formula; case; method; remark; mean phonon-defect scattering rate from the mass change alone (2 THz) [ns⁻¹]; mean phonon-defect scattering rate from the mass change alone (3 THz) [ns⁻¹]; mean phonon-defect scattering rate from the mass change alone (4 THz) [ns⁻¹]; mean phonon-defect scattering rate from the mass change alone (6 THz) [ns⁻¹]; mean phonon-defect scattering rate from the mass change alone (8 THz) [ns⁻¹]; mean phonon-defect scattering rate from the mass change alone (12 THz) [ns⁻¹]
zincblende SiC; W-for-Si substitution (W_Si), charge +2, no free-carrier scattering, 1e20 defects/cm³; PBEsol (partly with r2SCAN force constants) + T-matrix and Boltzmann transport; "the same calculation in r2SCAN missed its lab check on dopants that give free carriers; from a small supercell, whose images affect the defect strongly"; 3.9; 55; 720; 120; 65; 68